Computed values

crystal; case; theory; remark; closest approach d_min of the incident particle to any F atom [Å]; closest approach d_min of the incident particle to any O atom [Å]; closest approach d_min of the incident particle to any Si atom [Å]; maximum O recoil energy in the slab [eV]; maximum Si recoil energy in the slab [eV]; maximum F recoil energy in the slab [eV]
a-SiO2 with F (reconstructed); one impact of a neutral 25 eV F atom, impacting along the normal, with in-plane distances of 0.56 Å from F (1.4 Å below the surface top) and 0.92 Å from Si (2.3 Å below the surface top), at 0 K; r2SCAN molecular dynamics; "one trajectory, not a mean; a learned potential made the glass"; 1.19; 1.91; 1.47; 11.85; 1.31; 17.11